DFT results

rhombohedral CoNi₂Zn(101̄0) slab in R3̄m, 3.6 Å thick film by PBEsol+DMFT => long-time d-shell moment in the paramagnet (maximum over sites) 1.826 μB, instantaneous d-shell moment (maximum over sites) 1.948 μB
orthorhombic MgPdNiO₄ in Imma, Pt incorporated on the Pd sublattice (Pt(Pd)), 1 out of 4 by PBEsol+DMFT => long-time d-shell moment in the paramagnet (maximum over sites) 1.859 μB, instantaneous d-shell moment (maximum over sites) 1.897 μB
tetragonal Zr₂Ti₄CrN₇ in I4/mmm by PBEsol+DMFT (remark: not the ground state) => long-time d-shell moment in the paramagnet (maximum over sites) 2.488 μB, instantaneous d-shell moment (maximum over sites) 2.905 μB
tetragonal MnPd₄Al₅ in P4/mmm by PBEsol+DMFT => long-time d-shell moment in the paramagnet (maximum over sites) 1.254 μB, instantaneous d-shell moment (maximum over sites) 2.216 μB, quasiparticle mass renormalisation 1.858
trigonal vanadium ditelluride (VTe₂) in P3̄m1, Sn incorporated on the vanadium sublattice (Sn(V)), 1 out of 9 by PBEsol+DMFT => long-time d-shell moment in the paramagnet (maximum over sites) 1.540 μB, instantaneous d-shell moment (maximum over sites) 2.328 μB
cubic Cr₃Ge in Pm3̄n, Pd incorporated on the Ge sublattice (Pd(Ge)), dopant: Pd, 25% by PBEsol+DMFT => long-time d-shell moment in the paramagnet (maximum over sites) 0.203 μB, instantaneous d-shell moment (maximum over sites) 1.993 μB
rhombohedral LaCuO₃ in R3̄c by PBEsol+DMFT => long-time d-shell moment in the paramagnet (maximum over sites) 0.105 μB, instantaneous d-shell moment (maximum over sites) 0.941 μB
Fe3Si in Fm-3m by PBEsol+DMFT => long-time d-shell moment in the paramagnet (maximum over sites) 2.358 μB, instantaneous d-shell moment (maximum over sites) 2.619 μB